Simulation summary

PbAsF7 (101) surface in P-1, F termination above Pb and F by r²SCAN+rVV10 => F surface-atom displacement along the outward normal, referenced to the slab center 0.13 Å
NaYO2 in C2/c, (24-1) surface, ending in NaYO2 over NaYO2 by r²SCAN => Na surface-atom displacement along the outward normal, referenced to the slab center 0.09 Å, Y surface-atom displacement along the outward normal, referenced to the slab center -0.08 Å
hexagonal PuH3 in P63/mmc, (10-11) surface, ending in H over 2 H by r²SCAN => H surface-atom displacement along the outward normal, referenced to the slab center -0.23 Å
copper tantalum oxide CuTaO3 in C2/m, (001) facet, half a plane of Cu termination above O by r²SCAN => Cu surface-atom displacement along the outward normal, referenced to the slab center -0.67 Å
calcium manganese fluoride CaMnF6 in R-3, (01-12) facet, F termination above 2 F by r²SCAN+U => F surface-atom displacement along the outward normal, referenced to the slab center 0.01 Å
Ca2P2Se6 in P21/c, (011) surface, ending in CaSe over Se by r²SCAN => Ca surface-atom displacement along the outward normal, referenced to the slab center -0.66 Å, Se surface-atom displacement along the outward normal, referenced to the slab center 0.08 Å
YPtSi in Pnma, (001) surface, ending in PtSi over Y by r²SCAN => Si surface-atom displacement along the outward normal, referenced to the slab center -0.07 Å, Pt surface-atom displacement along the outward normal, referenced to the slab center -0.34 Å
Y2C3N6 (10-11) surface in R-3c, CN2 termination above N by r²SCAN => C surface-atom displacement along the outward normal, referenced to the slab center -0.02 Å